Computed values

r²SCAN gives GaAgSc2 [Fm-3m, #225] a mean magnitude of the group velocity on the Fermi surface of 3.277 10⁵ m/s.